DFT results

According to PBEsol, Ta substituting for Hf in tetragonal ordered Zr₀.₅Hf₀.₅O₂ (space group P-4m2) (1 in 4) (remark: doubtful: the moment doesn't fit the electron count, so bands are partly filled on this k-mesh) has a cell spin magnetic moment of 0.716 μB and a largest atomic spin magnetic moment of 0.496 μB.
According to PW91, a neutral H interstitial in SiC7 (space group P-42m) (under +0.8% of biaxial strain in the (001) plane, 32-atom cell) has a cell spin magnetic moment of 1 μB and a largest atomic spin magnetic moment of 0.368 μB.